| crystal | space group | system | lab value | method | formation energy [eV per atom] |
|---|---|---|---|---|---|
| tetragonal VBe8Sn3Si4P16 | I-4 | - | - | HSEsol | -0.3 |
| Sr3Cu2Sc2O5S2 | I4/mmm | - | - | PBE0 | -2.6 |
| Al2Si2O7 | C2/c | - | Al2Si2O7 (metakaolinite): formation enthalpy = -792.7 kcal/mol (298 K) | r2SCAN+rVV10 | -3.2 |
| orthorhombic barium yttrium oxide | Pnma | - | - | r2SCAN+rVV10 | -3.7 |
| rhombohedral Sc2GeTe | R-3m | - | - | DFT-r2SCAN | -1.2 |
| monoclinic LaCu2O4 | C2/c | - | - | DFT-r2SCAN | -1.9 |
| monoclinic Ca2ScTaO6 | P2_1/c | - | - | DFT-PBEsol | -3.3 |
| tetragonal LiLaN | P4/nmm | - | - | DFT-r2SCAN | -1.0 |
| Hf2TaN3 | C2/c | no spin | - | DFT-r2SCAN | -1.6 |
| tetragonal AgCuHgSiS4 | I-4 | - | - | r2SCAN+rVV10 | -0.5 |
| orthorhombic Nb7B4C4 | Immm | - | - | DFT-r2SCAN | -0.8 |
| O3-NaScO2 | - | - | - | DFT-r2SCAN | -3.1 |